First-principles data

We ran transition-state theory on r2SCAN+rVV10 on MoO2Cl2 adsorbed on a full inhibitor layer of trimethoxy(phenyl)silane (bound by SiPh(OMe)3 → SiC9H13O3* + ½ H2; 1.3 per nm²) on bare Mo(110) (1.54 nm² cell) (remark: not checked against measurements; with estimated vibrations) and found that its Arrhenius activation energy of molecular desorption (400 °C) is 4.73 eV, its log10 of the prefactor of molecular desorption in s⁻¹ (400 °C) is 18.2, its log10 of the rate constant of molecular desorption in s⁻¹ (250 °C) is -27.5, its log10 of the rate constant of molecular desorption in s⁻¹ (400 °C) is -17.3 and its log10 of the rate constant of molecular desorption in s⁻¹ (550 °C) is -10.8. When tetrakis(ethylmethylamido)hafnium adsorbed on amorphous Al$_{2}$O$_{3}$ film surface with an areal OH density of 7.2/nm² (in-plane cell area 2.22 nm²) is calculated with transition-state theory on optB88-vdW//r2SCAN+rVV10 (remark: not checked against measurements; includes a surface proton's move; one patch of a glass that a learned potential made; the slab has a lower form), the Arrhenius activation energy of molecular desorption (250 °C) is 1.61 eV, the log10 of the rate constant of molecular desorption in s⁻¹ (150 °C) is 3.2, the log10 of the rate constant of molecular desorption in s⁻¹ (250 °C) is 6.9, the log10 of the rate constant of molecular desorption in s⁻¹ (350 °C) is 9.3 and the log10 of the rate constant of molecular desorption in s⁻¹ (450 °C) is 11.1. When WF6 adsorbed on a full inhibitor layer of acetic acid (bound by AcOH + NH2* → C2H3O2* + NH3; 4.3 per nm²), less one molecule per cell, on a-Si$_{3}$N$_{4}$ with an areal density of 4.3 per nm² for NH$_{2}$ and 4.3 per nm² for NH (in-plane cell area 1.16 nm²) is calculated with transition-state theory on optB88-vdW//r2SCAN+rVV10 (remark: not checked against measurements; one patch of a glass that a learned potential made; the slab has a lower form; with estimated vibrations), the Arrhenius activation energy of molecular desorption (400 °C) is 0.68 eV, the log10 of the rate constant of molecular desorption in s⁻¹ (250 °C) is 10.6, the log10 of the rate constant of molecular desorption in s⁻¹ (400 °C) is 12.1 and the log10 of the rate constant of molecular desorption in s⁻¹ (550 °C) is 13.0. We ran transition-state theory on optB88-vdW//r2SCAN+rVV10 on butyltrihydroxysilane adsorbed on clean (0001) surface of ruthenium (in-plane cell area 1.01 nm²) (remark: not checked against measurements) and found that its Arrhenius activation energy of molecular desorption (250 °C) is 1.37 eV, its log10 of the rate constant of molecular desorption in s⁻¹ (150 °C) is 2.8, its log10 of the rate constant of molecular desorption in s⁻¹ (250 °C) is 5.9, its log10 of the rate constant of molecular desorption in s⁻¹ (350 °C) is 8.0 and its log10 of the rate constant of molecular desorption in s⁻¹ (450 °C) is 9.5. When GeH4 adsorbed on amorphous HfO$_{2}$ film surface with an areal OH density of 6.7/nm² (in-plane cell area 1.19 nm²) is calculated with transition-state theory on r2SCAN+rVV10 (remark: not checked against measurements; one patch of a glass that a learned potential made), the Arrhenius activation energy of molecular desorption (250 °C) is 0.30 eV, the log10 of the prefactor of molecular desorption in s⁻¹ (250 °C) is 14.0, the log10 of the rate constant of molecular desorption in s⁻¹ (150 °C) is 10.4, the log10 of the rate constant of molecular desorption in s⁻¹ (250 °C) is 11.1, the log10 of the rate constant of molecular desorption in s⁻¹ (350 °C) is 11.5 and the log10 of the rate constant of molecular desorption in s⁻¹ (450 °C) is 11.8. We ran transition-state theory on optB88-vdW//r2SCAN+rVV10 on RuO4 adsorbed on a full inhibitor layer of butyl(dimethylamino)dimethylsilane (bound by SiMe2(nBu)(NMe2) + H* → SiC6H15* + C2H7N; 2.1 per nm²), less one molecule per cell, on amorphous SiO$_{2}$ film surface with an areal OH density of 4.1/nm² (in-plane cell area 1.45 nm²) (remark: not checked against measurements; one patch of a glass that a learned potential made; the slab has a lower form; with estimated vibrations) and found that its Arrhenius activation energy of molecular desorption (250 °C) is 0.47 eV, its log10 of the rate constant of molecular desorption in s⁻¹ (150 °C) is 9.8, its log10 of the rate constant of molecular desorption in s⁻¹ (250 °C) is 10.9 and its log10 of the rate constant of molecular desorption in s⁻¹ (350 °C) is 11.6. When tricarbonyl(2,3-dimethylbutadiene)ruthenium adsorbed on a full inhibitor layer of bis(dimethylamino)dimethylsilane (bound by SiMe2(NMe2)2 → SiC4H12N* + C2H6N*; 1.1 per nm²), less one molecule per cell, on bare TiN(100) (1.78 nm² cell) is calculated with transition-state theory on optB88-vdW//r2SCAN+rVV10 (remark: not checked against measurements; with estimated vibrations), the Arrhenius activation energy of molecular desorption (250 °C) is 1.51 eV, the log10 of the rate constant of molecular desorption in s⁻¹ (150 °C) is 2.4, the log10 of the rate constant of molecular desorption in s⁻¹ (250 °C) is 5.9 and the log10 of the rate constant of molecular desorption in s⁻¹ (350 °C) is 8.2. When HfCl4 adsorbed on a full inhibitor layer of methanesulfonic acid (bound by MeSO3H → CH3SO3* + ½ H2; 6.1 per nm²), less one molecule per cell, on clean (110) surface of tungsten (in-plane cell area 1.48 nm²) is calculated with transition-state theory on r2SCAN+rVV10 (remark: not checked against measurements; with estimated vibrations), the Arrhenius activation energy of molecular desorption (250 °C) is 1.18 eV, the log10 of the prefactor of molecular desorption in s⁻¹ (250 °C) is 17.8, the log10 of the rate constant of molecular desorption in s⁻¹ (150 °C) is 3.8, the log10 of the rate constant of molecular desorption in s⁻¹ (250 °C) is 6.5 and the log10 of the rate constant of molecular desorption in s⁻¹ (350 °C) is 8.3.